ordered W0.8Mo0.2C (No. 8), at 5 GPa; DFT-PBEsol; D(E) averaged from about 0.2 eV below to about 0.2 eV above E_F 0.159 states/eV per atom
TiNbAl6 (Cmmm); DFT-PBE; cell volume per atom 16.0 Å³ per atom
Co2CO (No. 187); MS2 (remark: doubtful: it includes the strain energy of another functional's geometry); formation enthalpy -0.21 eV per atom
NbWGeSi3 (No. 8), at 2 GPa; DFT-PBEsol; cell volume per atom 14.1 Å³ per atom
SiC (P3m1), +2.25% shear strain between [0001] and [1-100]; HSE06@PBE; calculated bandgap energy 2.55 eV; vs expt.: unstrained SiC (4H, P63mc): band gap 3.28 eV (300 K)
WMoS4, sheet, -1% biaxial strain in its plane; DFT-HSE06; EA 3.84 eV
Li2LuCl5 (I4/m), -0.75% uniaxial strain along [110]; DFT (LDA); strain energy per atom 0.147 meV atom⁻¹; σ (uniaxial, tension positive) -0.223 GPa
BaSrHfTiO6 (P4/mmm); DFT-PBEsol; isotropic shear modulus μ (Hill approximation) 108.4 GPa; modulus of elasticity (Hill average) 269.6 GPa; ω_max(Γ) of the simulation cell 856.3 cm⁻¹; energy relative to the P42/mmc ordering -4.353 meV atom⁻¹